When yttrium substituted on the hafnium site at the 180° domain wall on (010) in ferroelectric Pca2_1 Hf$_{0.5}$Zr$_{0.5}$O$_2$ (same tetragonal pattern either side, aligned polar layers, cations layer-ordered with planes alternating along c, biaxial strain of -2% across the polar axis, charge state -1, defect position (0, 0, 0) relative to the non-polar parent cell, one defect per 53 Å² of wall, wall stepping with oxygen held in its cation tetrahedron) is calculated with r2SCAN on r2SCAN+rVV10 geometries (remark: not checked against measurements; the wall slides freely from some places; uncorrected for its images' field, which can attract the wall), the overall activation energy for the domain wall to cross the defect, easier direction is 0.423 eV and the largest overall uphill energy for the domain wall to get past the defect, harder of the two directions is 0.532 eV.
We ran HSE06 on r2SCAN+rVV10 geometries on Si in place of Hf paired with a vacancy of O at the 180° domain wall on (010) in polar orthorhombic (Pca21) HfO2 (with the tetragonal pattern kept and the polar layers in register, charge 0, defect at (0, 0, 0) and (0.25, -0.25, 0.25) of the non-polar parent's cell, 3-fold O site, one defect per 53 Å² of wall, wall moving with oxygen staying in its cation tetrahedron) (remark: not checked against measurements; the defect partly reverses its neighbours; the wall slides freely from some places; only estimated from the clean wall's barrier) and found that its overall activation energy for the domain wall to cross the defect, easier direction is 1.212 eV and its largest overall uphill energy for the domain wall to get past the defect, harder of the two directions is 1.398 eV.